DFT results

formula & space group & system & method & E$_{surf}$ [J/m²] \\
\hline
SrSn3Te4 & P4/mmm & (110) surface & r²SCAN+rVV10 & 0.34 \\